Within GFN1-xTB (tight binding), tungsten(VI) sulfide (WS₃) [No. 221] is found to have a density of states within about 0.2 eV of the Fermi level of 0.406 states/eV per atom, a mean Fermi velocity of 2.751 10⁵ m/s and an energy relative to the P4/nmm structure of 21.88 meV/atom.

Within PBE, Ga₅P₂Bi₃ [No. 44] (-4.5% equibiaxial strain in (100), other strain components zero) (remark: doubtful: the k-mesh, or the interpolation on it, may be too coarse) is found to have a density of states within about 0.2 eV of the Fermi level of 0.061 states/eV per atom.

Within PBE, TaWN₂ [No. 25] is found to have a density of states within about 0.2 eV of the Fermi level of 0.391 states/eV per atom.

Pd₃Ni₃GeSi₂ [No. 174] was studied in LDA, where its density of states within about 0.2 eV of the Fermi level equals 0.250 states/eV per atom.

ordered Hf₀.₅Zr₀.₅N [No. 123] (at p = 3 GPa) was studied in rSCAN, where its density of states within about 0.2 eV of the Fermi level equals 0.300 states/eV per atom and its mean Fermi velocity equals 10.36 10⁵ m/s.

Within PBE+D3, rubidium graphite (RbC₈) [No. 191] (under biaxial strain of -1% in the (0001) plane) is found to have a density of states within about 0.2 eV of the Fermi level of 0.233 states/eV per atom and a mean in-plane stress, positive in tension of -6.756 GPa.

Within PBE, K₂HgAs [No. 194] (under biaxial strain of +1% in the (101̄0) plane) is found to have a density of states within about 0.2 eV of the Fermi level of 0.483 states/eV per atom.

Fe₂Ni₅ [No. 12] (under biaxial strain of +4.5% in the (001) plane) was studied in PBEsol, where its density of states within about 0.2 eV of the Fermi level equals 1.124 states/eV per atom, its spin polarisation near the Fermi level equals -69.51 %, its largest spin moment on one atom equals 2.719 μB, its energy relative to the unstrained cell equals 33.87 meV/atom and its mean in-plane stress, positive in tension equals 10.00 GPa.

SrCo₂ [No. 227] (keeping the SrRh₂ lattice) was studied in PBEsol, where its density of states within about 0.2 eV of the Fermi level equals 1.536 states/eV per atom, its spin polarisation near the Fermi level equals -77.62 % and its largest spin moment on one atom equals 1.514 μB.

face-centered cubic elemental lithium was studied in r²SCAN, where its density of states within about 0.2 eV of the Fermi level equals 0.461 states/eV per atom and its mean Fermi velocity equals 8.727 10⁵ m/s.

Within PBEsol, Pd4GeSi [C2/m] (-2.4% biaxial strain in the (001) plane) is found to have a density of states within about 0.2 eV of the Fermi level of 0.376 states/eV per atom, an energy relative to the unstrained cell of 11.91 meV/atom and a mean in-plane stress, positive in tension of -4.751 GPa.

Within WC, L12 PdPt₃ is found to have a density of states within about 0.2 eV of the Fermi level of 1.797 states/eV per atom.